{"formula": "Sr2YInTe5", "sg": "Cmc21", "xc": "DFT (PBE)", "bulk modulus [GPa]": 30}
{"formula": "TiCu", "sg": "P-6m2", "case": "external pressure of 10 GPa", "xc": "SCAN", "DOS within ~0.2 eV of EF [states/eV per atom]": 0.907, "Fermi-surface average of vF [10⁵ m/s]": 3.369}